DFT results

Ga8Te2Se5S (space group P3m1, trigonal), uniaxial strain ∥ [11-20]: -0.5% / PBE+D3(BJ) / V/N: 25.5 Å³ per atom